1. AgAl(1 0 0) surface (space group C2/m, No. 12), t$_{film}$ = 12.2 Å: HSE06 vacuum work function 4.4 eV
2. FeCoHfSi2 (space group I-4m2), neutral Si-on-Co antisite, 25-atom cell: r2SCAN density of states within about 0.4 eV of the Fermi energy 0.472 states/eV per atom